Computed values

crystal, case, functional, Voronoi spin population of the atom [electrons]
silicon-I, "substitutional As dopant paired with a substitutional Pt dopant, charge 0, spin 1/2, about Cs symmetry, nucleus: Si with 4 Si at 2.35 to 2.39 Å, 3.79 Å from the atom with the most spin, mean of 2 alike", r2SCAN on HSE06 geometries, 0.024